Calculated properties

Within HSE06 hybrid DFT, Tl2RuBr2F4 (P-1, #2) is found to have a calculated bandgap of 1.70 eV.
Within HSE06 hybrid DFT, CsBe2AcF8 (R-3, #148) is found to have a calculated bandgap of 8.62 eV.
Pb4MnS5 (I4, #79) was studied in HSE06 hybrid DFT, where its calculated bandgap equals 1.50 eV.
Within HSE06 hybrid DFT, K2Cr2TiS6 (C2/m) is found to have a calculated bandgap of 1.87 eV.
Within r2SCAN meta-GGA, Mg2CdIO6 (R3, #146) is found to have a calculated bandgap of 0.43 eV.
Within HSE06 hybrid DFT, EuLuAgTe3 (Cmcm, #63) is found to have a calculated bandgap of 1.19 eV.
Ni3Pt2 (Fdd2, #43) was studied in HSE06 hybrid DFT, where its calculated bandgap equals 0.00 eV.
Within HSE06 hybrid DFT, MgMn2Fe2(PO4)4 (Pm) is found to have a calculated bandgap of 1.53 eV.